Simulation summary

Q: What does rev-vdW-DF2 give for the band of the O-C stretch of CH2 bonded to C and O (the highest in wavenumber of 3 such; one mode per cell) at the reacting site after the step O-H* + Hf(OEt)4 → O-Hf(OEt)3* + EtOH on alpha-cristobalite SiO$_{2}$ (101) surface carrying 4.9 × 10¹⁴ single silanols/cm² (1.6 nm² supercell) (remark: not checked against measurements; the product may have lower forms)?
A: The surface-normal component of the infrared intensity per cell is 0.1 km/mol.

Task: estimate the DFT-PBEsol result for the band of the Ga-O stretch of OH bonded to Ga (5 modes per cell) at the reacting site before the step O-H* + MoO2Cl2 → O-MoO2Cl* + HCl on (110) face of GaAs whose topmost Ga atoms each carry one OH and whose topmost As atoms each carry one H (1.4 nm² supercell) (remark: not checked against measurements).
Answer: surface-normal component of the infrared intensity per cell 79 km/mol

Task: estimate the r2SCAN+rVV10 result for the band of the Ru-O stretch of O bonded to C and Ru (one mode per cell) at the reacting site after the step CoCp(CO)2 → Co(C5H5)(CO)* + CO* on clean Ru(0001) (1.0 nm² supercell) (remark: not checked against measurements; the product may have lower forms).
Answer: surface-normal component of the infrared intensity per cell 0.0 km/mol

Q: What does rev-vdW-DF2 give for the band of the N-H stretch of hydrogen-bonded NH2 bonded to Hf and Si (the higher in wavenumber of 2 such; one mode per cell) at the reacting site after the step N-HfCl(NH2)2* + NH3 → N-Hf(NH2)3* + HCl (earlier: HfCl4 binds at N-H and loses Cl as HCl, then NH3 replaces the grafted group's Cl with NH2, releasing HCl (twice)) on β-Si$_{3}$N$_{4}$(0001) with surface densities of 6.0 nm⁻² for NH$_{2}$ and 6.0 nm⁻² for NH (1.5 nm² supercell) (remark: not checked against measurements; the product may have lower forms)?
A: The surface-normal component of the infrared intensity per cell is 29 km/mol.

Task: estimate the rev-vdW-DF2 result for the band of the bend of CH bonded to two C and Co (mixed with the C-C stretch of CH bonded to two C and Co; the 3rd highest in wavenumber of 6 such; 2 modes per cell) at the reacting site after the step CoCp(CO)2 → Co(C5H5)(CO)* + CO* on clean Rh(111) (1.0 nm² supercell) (remark: not checked against measurements; the product may have lower forms).
Answer: surface-normal component of the infrared intensity per cell 0.8 km/mol

Task: estimate the rev-vdW-DF2 result for the band of the symmetric C-H stretch of CH3 bonded to two Zn (one mode per cell) at the reacting site after the step AlMe2* → AlMe* + Me* (earlier: AlMe3 monomer dissociates at its bond to Me) on bare amorphous InGaZnO$_{4}$ (1.2 nm² supercell) (remark: not checked against measurements; one small patch, and a learned potential made the glass; the product may have lower forms).
Answer: surface-normal component of the infrared intensity per cell 0.3 km/mol

Q: What does r2SCAN+rVV10 give for the band of the antisymmetric deformation of CH3 bonded to C (mixed with the scissor of CH2 bonded to C and N; 5 modes per cell) at the reacting site after the step Ge-H* + Hf(NEtMe)4 → Ge-Hf(NEtMe)3* + HNEtMe on (2×1)-reconstructed Ge(100) surface with each dimer atom capped by a single H (1.3 nm² supercell) (remark: not checked against measurements; the product may have lower forms)?
A: The surface-normal component of the infrared intensity per cell is 10 km/mol.

Q: What does DFT-PBEsol give for the band of the S-H stretch of weakly hydrogen-bonded SH2 bonded to Zn (the higher in wavenumber of 2 such; one mode per cell) at the reacting site after the step S-H* + MoO2Cl2 → S-MoO2Cl* + HCl on one-third dissociated H$_{2}$S monolayer on zinc-blende ZnS(110) (one molecule per surface Zn, fragments SH and H) (1.2 nm² supercell) (remark: not checked against measurements; the product may have lower forms)?
A: The surface-normal component of the infrared intensity per cell is 8.0 km/mol.

Q: What does r2SCAN+rVV10 give for the band of the twist of SiH2 bonded to two Si (mixed with the rock of SiH3 bonded to Si; one mode per cell) at the reacting site after the step Si2H6(g) → Si2H5* + H* (at an adatom and the nearest rest atom (bare Si and bare Si)) on clean silicon (111)-2×2 with adatoms (1.5 nm² supercell) (remark: not checked against measurements; the product may have lower forms)?
A: The surface-normal component of the infrared intensity per cell is 4.0 km/mol.

Q: What does r2SCAN+rVV10 give for the band of the antisymmetric Si-C stretch of CH3 bonded to Si (mixed with the rock of CH3 bonded to Si; 2 modes per cell) at the reacting site after the step SiMe3(NMe2) → SiMe3* + NMe2* on clean Cu(100) (1.0 nm² supercell) (remark: not checked against measurements; the product may have lower forms)?
A: The surface-normal component of the infrared intensity per cell is 0.0 km/mol.

Task: estimate the r2SCAN+rVV10 result for the band of the wag of CH2 bonded to two C (mixed with the bend of CH bonded to two C and Ru; C-C stretch of CH bonded to two C and Ru; one mode per cell) at the reacting site after the step O-H* + Ru(EtCp)2 → O-Ru(EtCp)* + EtCpH on (0001)-oriented α-Al$_{2}$O$_{3}$ with a hydroxylated surface (15.3 bridging OH sites/nm²) (1.4 nm² supercell) (remark: not checked against measurements; the product may have lower forms).
Answer: surface-normal component of the infrared intensity per cell 3.5 km/mol

Task: estimate the DFT-PBEsol result for the band of the O-H stretch of weakly hydrogen-bonded OH bonded to two La (one mode per cell) at the reacting site before the step O-H* + MoO2Cl2 → O-MoO2Cl* + HCl on hydroxylated hexagonal La$_{2}$O$_{3}$(0001) at a coverage of 10.0 OH per nm² (1.2 nm² supercell) (remark: not checked against measurements; one of several forms of this termination; rough, from few k-points).
Answer: absolute IR intensity A per cell (E ∥ surface, both directions summed) 8.3 km/mol